Q: What does r²SCAN give for 1T-CrSe$_{2}$?
A: The net magnetization is 0.77 μB per atom.

Task: estimate the r²SCAN+rVV10 result for Cs$_{3}$Ir$_{4}$P$_{4}$ [I4/mmm].
Answer: net magnetization 0.00 μB per atom